{"formula": "Ge2C", "sg": "I-4m2", "xc": "DFT (r2SCAN)", "cell parameter a [Å]": 3.479, "c-axis length [Å]": 14.93, "calculated density [g/cm³]": 5.783, "mean nearest-neighbour (NN) spacing [Å]": 2.097}